Simulation summary

Compound, Symmetry, System, Method, Binding energy of one added Co atom [eV], Volume that one added Co atom takes up [Å³], Change of the cell's net moment with one Co atom added [μB]
Al11GaMg17, Cm, cobalt at an interstitial site (Co(i)), r2SCAN meta-GGA, -0.28, 12.8, 0.00